Simulation summary

| Compound | Space group | Method | Remark | Highest optical phonon frequency at Γ [cm-1] |
|---|---|---|---|---|
| Y2TaNbO8 | P2 | SevenNet-0 (machine-learned potential) | without LO-TO splitting | 775 |
| Lu4CGa2 | No. 139 | hybrid DFT (HSE06) | without LO-TO splitting | 483 |
| Ru3CoCu6Al2 | No. 8 | PET-OMat-S (machine-learned potential) | without LO-TO splitting | 327 |
| MgHf4N5 | No. 87 | MACE-MPA-0 (machine-learned potential) | without LO-TO splitting | 448 |
| SrCaTeO5 | No. 8 | SevenNet-l3i5 (machine-learned potential) | without LO-TO splitting | 700 |
| ZrTi6C2N5 | No. 8 | GFN1-xTB (tight binding) | without LO-TO splitting | 594 |
| ZnPb2S2Se | No. 5 | DFT (PBEsol) | without LO-TO splitting | 269 |
| Pd5Co2Sn | No. 139 | MACE-MPA-0 (machine-learned potential) | without LO-TO splitting | 214 |
| RuCo3Cu | No. 160 | PET-OMat-S (machine-learned potential) | without LO-TO splitting | 271 |
| Ti15Al6Bi2As | No. 69 | PET-MAD-S 1.6 (machine-learned potential) | without LO-TO splitting | 315 |
| HfInSe2 | No. 166 | PET-OMat-S (machine-learned potential) | without LO-TO splitting | 227 |
| Al2GaPAs2 | No. 44 | DFT (PBEsol) | without LO-TO splitting | 424 |